First-principles data

## Co1 Ge2 Ru1 Y1(100) surface [I$\bar{4}$m2], slab thickness = 10.1 Å
r2SCAN results
remark: doubtful: it includes the strain energy of another functional's geometry
E$_{surf}$: 2.01 J/m²

## Hf3Ge3N8 [C2], Ga substituting for Ge (site 1 of 2), 1 in 6
DD-RSH-CAM results
calculated maximum gap around the Fermi energy: 2.150 eV
calculated energy separation between the highest filled and lowest empty states: 0.773 eV
total spin magnetic moment of the cell: 1 Bohr magnetons
maximum site-projected spin moment: 0.305 Bohr magnetons

## Al1 Ge1 Pt4 Sc2(010) surface [Amm2], slab thickness = 3.5 Å
optB88-vdW results
remark: doubtful: it includes the strain energy of another functional's geometry
E$_{surf}$: 1.70 J/m²

## ordered In$_{0.5}$Ga$_{0.5}$S$_{0.5}$Se$_{0.5}$ [P3m1], two-dimensional crystal, thickness of 4 layers
LDA results
remark: doubtful
VBM depth below vacuum: 5.89 eV